Calculated properties

Within MS2 (on a learned potential's structures, which DFT didn't relax again where its forces were small, with any size correction from that potential's own relaxations), Sr7Mg5Si8O28 in P1 (ion: Cu, by: interstitial, directions: 1) is found to have an interstitial Cu migration barrier along the lowest-energy path of 2.16 eV.
CsNbTeO6 in Imma was studied in HSE06, where its magnetic moment equals 0.0 Bohr magnetons per atom.
Within r²SCAN, the (10-1) surface of K3Er2IrS6 in C2/m (remark: 4f levels left out) is found to have an ionization potential (IP) of 3.9 eV.
Within r²SCAN, ScHf6Pt7Ge7 in Imm2 is found to have a modulus of elasticity in shear of 57 GPa and a tensile modulus of 153 GPa.
The (011) surface of La15RuO16Se4S8 in Pmm2 was studied in r²SCAN, where its surface energy γ equals 0.8 J m-2.
Within r²SCAN, Zr4AlC2 in Cmcm is found to have a volume per atom of 17 Å³/atom.
Within r²SCAN+rVV10, MgHg2ZnTe4 in I-42m (face: (0 0 1)) is found to have a Wulff-averaged surface energy of 0.33 J m-2, a relative area of the most exposed facet family in the Wulff construction of 44 %, a Wulff shape flatness of 1.32, an elongation of the Wulff shape of 1, an equilibrium morphology sphericity of 0.90 and a 5 nm particle formation energy of -0.370 eV atom⁻¹.
Within r²SCAN, the (11-21) surface of ErMgAg in P-62m is found to have a surface energy γ of 1.1 J m-2.